DFT results

ZrS2 (R-3m) by DFT-LDA -> lowest zone-centre optic mode frequency (negative when imaginary) 20.76 1/cm
TiRhAl2 (P4/mmm) by GGA-PBEsol -> compression modulus 150 GPa
Ba2MoZnN (P4/mmm) by r2SCAN meta-GGA -> magnetization M 0.43 μ_B/atom
MgAg2SnTe4 (I-4) by HISS+SOC -> calculated min. direct gap 1.262 eV
YAlIn2F8 (P-1) by r2SCAN meta-GGA (remark: doubtful: the cell and its end members may not have kept one structure) -> alloy formation enthalpy from the C2/c parent compounds AlInF4 and YInF4 -4.516 meV/atom
CsRb5Au2C8N8 (P1) by r2SCAN meta-GGA -> highest Gamma-point phonon wavenumber of the calculated cell 2142 1/cm
LiLaAg2P2 (P-3m1) by GGA-PBEsol -> cell volume per atom 18.0 Å3/atom
CsCdClBr2 (P2_1/m) by ωB97X -> calculated electronic band gap 8.91 eV